We ran r2SCAN shifted to the HSE06 gap on kotoite-type Cd3B2O6 and found that its direct absorption edge (α = 1 μm⁻¹) is 4.54 eV, its calculated blueshift of the absorption onset from the bandgap is 1.31 eV, its direct absorption edge (α = 10 μm⁻¹) is 5.69 eV, its coefficient of direct absorption for 589 nm light is 0.00 per μm and its theoretical maximum power conversion efficiency of a 0.5 μm thick solar cell from direct absorption is 0.0 %.
When monoclinic IrNa3F6 in P21/c is calculated with r2SCAN shifted to the HSE06 gap, the direct absorption edge (α = 1 μm⁻¹) is 4.89 eV, the calculated blueshift of the absorption onset from the bandgap is 0.11 eV, the direct absorption edge (α = 10 μm⁻¹) is 8.87 eV, the coefficient of direct absorption for 589 nm light is 0.00 per μm and the theoretical maximum power conversion efficiency of a 0.5 μm thick solar cell from direct absorption is 0.0 %.
We ran r2SCAN shifted to the HSE06 gap on orthorhombic V2Bi24O41 in P222 and found that its direct absorption edge (α = 1 μm⁻¹) is 3.31 eV, its calculated blueshift of the absorption onset from the bandgap is 0.51 eV, its direct absorption edge (α = 10 μm⁻¹) is 4.07 eV, its coefficient of direct absorption for 589 nm light is 0.00 per μm and its theoretical maximum power conversion efficiency of a 0.5 μm thick solar cell from direct absorption is 2.4 %.
When orthorhombic AlCaCsF6 in Imma is calculated with r2SCAN shifted to the HSE06 gap, the direct absorption edge (α = 1 μm⁻¹) is 9.30 eV, the calculated blueshift of the absorption onset from the bandgap is 0.16 eV, the direct absorption edge (α = 10 μm⁻¹) is 10.29 eV, the coefficient of direct absorption for 589 nm light is 0.00 per μm and the theoretical maximum power conversion efficiency of a 0.5 μm thick solar cell from direct absorption is 0.0 %.
We ran r2SCAN shifted to the HSE06 gap on AgNb3O8 in Cm and found that its direct absorption edge (α = 1 μm⁻¹) is 3.71 eV, its calculated blueshift of the absorption onset from the bandgap is 0.50 eV, its direct absorption edge (α = 10 μm⁻¹) is 4.45 eV, its coefficient of direct absorption for 589 nm light is 0.00 per μm and its theoretical maximum power conversion efficiency of a 0.5 μm thick solar cell from direct absorption is 0.7 %.
When rhombohedral PbBaNa2Cl6 in R3 is calculated with r2SCAN+rVV10 shifted to the HSE06 gap, the direct absorption edge (α = 1 μm⁻¹) is 5.23 eV, the calculated blueshift of the absorption onset from the bandgap is 0.04 eV, the direct absorption edge (α = 10 μm⁻¹) is 5.55 eV, the coefficient of direct absorption for 589 nm light is 0.00 per μm and the theoretical maximum power conversion efficiency of a 0.5 μm thick solar cell from direct absorption is 0.0 %.
When orthorhombic Ba2SiS4 in Ama2 is calculated with r2SCAN+rVV10 shifted to the HSE06 gap, the direct absorption edge (α = 1 μm⁻¹) is 4.36 eV, the calculated blueshift of the absorption onset from the bandgap is 0.27 eV, the direct absorption edge (α = 10 μm⁻¹) is 4.71 eV, the coefficient of direct absorption for 589 nm light is 0.00 per μm and the theoretical maximum power conversion efficiency of a 0.5 μm thick solar cell from direct absorption is 0.0 %.
We ran r2SCAN+rVV10 shifted to the HSE06 gap on monoclinic ZrKPS5 in C2/m and found that its direct absorption edge (α = 1 μm⁻¹) is 2.94 eV, its calculated blueshift of the absorption onset from the bandgap is 0.26 eV, its direct absorption edge (α = 10 μm⁻¹) is 3.10 eV, its coefficient of direct absorption for 589 nm light is 0.00 per μm and its theoretical maximum power conversion efficiency of a 0.5 μm thick solar cell from direct absorption is 4.9 %.
We ran r2SCAN+rVV10 shifted to the HSE06 gap on Hg3HfS2Cl6 in P21/c and found that its direct absorption edge (α = 1 μm⁻¹) is 4.29 eV, its calculated blueshift of the absorption onset from the bandgap is 0.26 eV, its direct absorption edge (α = 10 μm⁻¹) is 4.62 eV, its coefficient of direct absorption for 589 nm light is 0.00 per μm and its theoretical maximum power conversion efficiency of a 0.5 μm thick solar cell from direct absorption is 0.0 %.
We ran r2SCAN+rVV10 shifted to the HSE06 gap on C14H8N2 in P21/c and found that its direct absorption edge (α = 1 μm⁻¹) is 3.44 eV, its calculated blueshift of the absorption onset from the bandgap is 0.08 eV, its direct absorption edge (α = 10 μm⁻¹) is 3.50 eV, its coefficient of direct absorption for 589 nm light is 0.00 per μm and its theoretical maximum power conversion efficiency of a 0.5 μm thick solar cell from direct absorption is 1.5 %.
We ran r2SCAN shifted to the HSE06 gap+SOC on monoclinic BiBO3 in P2/c and found that its direct absorption edge (α = 1 μm⁻¹) is 3.39 eV, its calculated blueshift of the absorption onset from the bandgap is 0.14 eV, its direct absorption edge (α = 10 μm⁻¹) is 3.90 eV, its coefficient of direct absorption for 589 nm light is 0.00 per μm and its theoretical maximum power conversion efficiency of a 0.5 μm thick solar cell from direct absorption is 1.7 %.
When trigonal U2YK3O9 in P-3m1 is calculated with r2SCAN shifted to the HSE06 gap, the direct absorption edge (α = 1 μm⁻¹) is 4.38 eV, the calculated blueshift of the absorption onset from the bandgap is 0.56 eV, the direct absorption edge (α = 10 μm⁻¹) is 4.44 eV, the coefficient of direct absorption for 589 nm light is 0.00 per μm and the theoretical maximum power conversion efficiency of a 0.5 μm thick solar cell from direct absorption is 0.0 %.
We ran r2SCAN+rVV10 shifted to the HSE06 gap on CuPO3 in Pbcm and found that its direct absorption edge (α = 1 μm⁻¹) is 4.10 eV, its calculated blueshift of the absorption onset from the bandgap is 0.73 eV, its direct absorption edge (α = 10 μm⁻¹) is 5.06 eV, its coefficient of direct absorption for 589 nm light is 0.00 per μm and its theoretical maximum power conversion efficiency of a 0.5 μm thick solar cell from direct absorption is 0.1 %.
When orthorhombic MnCaSrS3 in Pnma is calculated with r2SCAN shifted to the HSE06 gap, the direct absorption edge (α = 1 μm⁻¹) is 3.38 eV, the calculated blueshift of the absorption onset from the bandgap is 0.30 eV, the direct absorption edge (α = 10 μm⁻¹) is 3.76 eV, the coefficient of direct absorption for 589 nm light is 0.00 per μm and the theoretical maximum power conversion efficiency of a 0.5 μm thick solar cell from direct absorption is 1.7 %.
When monoclinic C8H5NO3 in P21/c is calculated with r2SCAN+rVV10 shifted to the HSE06 gap, the direct absorption edge (α = 1 μm⁻¹) is 2.83 eV, the calculated blueshift of the absorption onset from the bandgap is 0.03 eV, the direct absorption edge (α = 10 μm⁻¹) is 2.96 eV, the coefficient of direct absorption for 589 nm light is 0.00 per μm and the theoretical maximum power conversion efficiency of a 0.5 μm thick solar cell from direct absorption is 6.1 %.
We ran r2SCAN shifted to the HSE06 gap on monoclinic HoSeO3F in P21/c (remark: 4f levels left out) and found that its direct absorption edge (α = 1 μm⁻¹) is 6.02 eV, its calculated blueshift of the absorption onset from the bandgap is 0.16 eV, its direct absorption edge (α = 10 μm⁻¹) is 6.09 eV, its coefficient of direct absorption for 589 nm light is 0.00 per μm and its theoretical maximum power conversion efficiency of a 0.5 μm thick solar cell from direct absorption is 0.0 %.
We ran r2SCAN+rVV10 shifted to the HSE06 gap on CsLuP2S6 in P-1 and found that its direct absorption edge (α = 1 μm⁻¹) is 3.75 eV, its calculated blueshift of the absorption onset from the bandgap is 0.28 eV, its direct absorption edge (α = 10 μm⁻¹) is 4.38 eV, its coefficient of direct absorption for 589 nm light is 0.00 per μm and its theoretical maximum power conversion efficiency of a 0.5 μm thick solar cell from direct absorption is 0.5 %.
When triclinic C20H28N2O10 in P-1 is calculated with r2SCAN+rVV10 shifted to the HSE06 gap, the direct absorption edge (α = 1 μm⁻¹) is 4.58 eV, the calculated blueshift of the absorption onset from the bandgap is 0.12 eV, the direct absorption edge (α = 10 μm⁻¹) is 4.58 eV, the coefficient of direct absorption for 589 nm light is 0.00 per μm and the theoretical maximum power conversion efficiency of a 0.5 μm thick solar cell from direct absorption is 0.0 %.
We ran r2SCAN+rVV10 shifted to the HSE06 gap on C2H6F3NOSi in P21/c and found that its direct absorption edge (α = 1 μm⁻¹) is 7.62 eV, its calculated blueshift of the absorption onset from the bandgap is 0.08 eV, its direct absorption edge (α = 10 μm⁻¹) is 7.74 eV, its coefficient of direct absorption for 589 nm light is 0.00 per μm and its theoretical maximum power conversion efficiency of a 0.5 μm thick solar cell from direct absorption is 0.0 %.
We ran r2SCAN shifted to the HSE06 gap on monoclinic MoAg2I4O14 in C2/c and found that its direct absorption edge (α = 1 μm⁻¹) is 3.36 eV, its calculated blueshift of the absorption onset from the bandgap is 0.16 eV, its direct absorption edge (α = 10 μm⁻¹) is 3.48 eV, its coefficient of direct absorption for 589 nm light is 0.00 per μm and its theoretical maximum power conversion efficiency of a 0.5 μm thick solar cell from direct absorption is 1.9 %.
When monoclinic NaFrSO4 in P21/m is calculated with r2SCAN shifted to the HSE06 gap, the direct absorption edge (α = 1 μm⁻¹) is 7.69 eV, the calculated blueshift of the absorption onset from the bandgap is 1.33 eV, the direct absorption edge (α = 10 μm⁻¹) is 8.32 eV, the coefficient of direct absorption for 589 nm light is 0.00 per μm and the theoretical maximum power conversion efficiency of a 0.5 μm thick solar cell from direct absorption is 0.0 %.
When monoclinic PtCoNd2O6 in P21/c is calculated with r2SCAN+U shifted to the HSE06 gap (remark: 4f levels left out), the direct absorption edge (α = 1 μm⁻¹) is 3.67 eV, the calculated blueshift of the absorption onset from the bandgap is 0.37 eV, the direct absorption edge (α = 10 μm⁻¹) is 3.89 eV, the coefficient of direct absorption for 589 nm light is 0.00 per μm and the theoretical maximum power conversion efficiency of a 0.5 μm thick solar cell from direct absorption is 0.7 %.
We ran r2SCAN+rVV10 shifted to the HSE06 gap on triclinic C12H18CdN10O10P2 in P-1 and found that its direct absorption edge (α = 1 μm⁻¹) is 4.37 eV, its calculated blueshift of the absorption onset from the bandgap is 0.07 eV, its direct absorption edge (α = 10 μm⁻¹) is 4.55 eV, its coefficient of direct absorption for 589 nm light is 0.00 per μm and its theoretical maximum power conversion efficiency of a 0.5 μm thick solar cell from direct absorption is 0.0 %.
When CsMg(NH)(NH2) in Pnma is calculated with r2SCAN shifted to the HSE06 gap, the direct absorption edge (α = 1 μm⁻¹) is 3.34 eV, the calculated blueshift of the absorption onset from the bandgap is 0.28 eV, the direct absorption edge (α = 10 μm⁻¹) is 4.75 eV, the coefficient of direct absorption for 589 nm light is 0.00 per μm and the theoretical maximum power conversion efficiency of a 0.5 μm thick solar cell from direct absorption is 2.5 %.
When triclinic Pu2Te4O11Cl2 in P-1 is calculated with r2SCAN shifted to the HSE06 gap, the direct absorption edge (α = 1 μm⁻¹) is 3.09 eV, the calculated blueshift of the absorption onset from the bandgap is 0.22 eV, the direct absorption edge (α = 10 μm⁻¹) is 4.72 eV, the coefficient of direct absorption for 589 nm light is 0.00 per μm and the theoretical maximum power conversion efficiency of a 0.5 μm thick solar cell from direct absorption is 3.5 %.
When tetragonal AlGaMgO4 in P4122 is calculated with r2SCAN shifted to the HSE06 gap, the direct absorption edge (α = 1 μm⁻¹) is 5.60 eV, the calculated blueshift of the absorption onset from the bandgap is 0.01 eV, the direct absorption edge (α = 10 μm⁻¹) is 6.24 eV, the coefficient of direct absorption for 589 nm light is 0.00 per μm and the theoretical maximum power conversion efficiency of a 0.5 μm thick solar cell from direct absorption is 0.0 %.
We ran r2SCAN shifted to the HSE06 gap on CrVO4-type AlPO4 and found that its direct absorption edge (α = 1 μm⁻¹) is 8.50 eV, its calculated blueshift of the absorption onset from the bandgap is 1.25 eV, its direct absorption edge (α = 10 μm⁻¹) is 9.36 eV, its coefficient of direct absorption for 589 nm light is 0.00 per μm and its theoretical maximum power conversion efficiency of a 0.5 μm thick solar cell from direct absorption is 0.0 %.
We ran r2SCAN+U shifted to the HSE06 gap on K2CeCoO4 in I-4 and found that its direct absorption edge (α = 1 μm⁻¹) is 2.90 eV, its calculated blueshift of the absorption onset from the bandgap is 0.13 eV, its direct absorption edge (α = 10 μm⁻¹) is 3.00 eV, its coefficient of direct absorption for 589 nm light is 0.00 per μm and its theoretical maximum power conversion efficiency of a 0.5 μm thick solar cell from direct absorption is 5.7 %.
We ran r2SCAN+rVV10 shifted to the HSE06 gap on triclinic C8H16Cl3N4S2Sb in P-1 and found that its direct absorption edge (α = 1 μm⁻¹) is 3.91 eV, its calculated blueshift of the absorption onset from the bandgap is 0.10 eV, its direct absorption edge (α = 10 μm⁻¹) is 3.94 eV, its coefficient of direct absorption for 589 nm light is 0.00 per μm and its theoretical maximum power conversion efficiency of a 0.5 μm thick solar cell from direct absorption is 0.1 %.
When triclinic C32H28Cl4CuN6O2 in P-1 is calculated with r2SCAN+rVV10 shifted to the HSE06 gap, the direct absorption edge (α = 1 μm⁻¹) is 4.27 eV, the calculated blueshift of the absorption onset from the bandgap is 1.01 eV, the direct absorption edge (α = 10 μm⁻¹) is 4.66 eV, the coefficient of direct absorption for 589 nm light is 0.00 per μm and the theoretical maximum power conversion efficiency of a 0.5 μm thick solar cell from direct absorption is 0.2 %.
When Cs3DyY2Se6 in C2/m is calculated with r2SCAN+rVV10 shifted to the HSE06 gap (remark: 4f levels left out), the direct absorption edge (α = 1 μm⁻¹) is 3.36 eV, the calculated blueshift of the absorption onset from the bandgap is 0.75 eV, the direct absorption edge (α = 10 μm⁻¹) is 3.45 eV, the coefficient of direct absorption for 589 nm light is 0.00 per μm and the theoretical maximum power conversion efficiency of a 0.5 μm thick solar cell from direct absorption is 1.5 %.
We ran r2SCAN+rVV10 shifted to the HSE06 gap on triclinic C9H14Br4 in P-1 and found that its direct absorption edge (α = 1 μm⁻¹) is 4.92 eV, its calculated blueshift of the absorption onset from the bandgap is 0.12 eV, its direct absorption edge (α = 10 μm⁻¹) is 6.16 eV, its coefficient of direct absorption for 589 nm light is 0.00 per μm and its theoretical maximum power conversion efficiency of a 0.5 μm thick solar cell from direct absorption is 0.0 %.